Simulation summary

compound; space group; theory; distance between nearest gallium atoms [Å]; Ti–Ga nearest-neighbor distance [Å]; distance between nearest zinc atoms [Å]
TiZn3Ga3; #166; r2SCAN meta-GGA; 2.68; 2.68; 2.68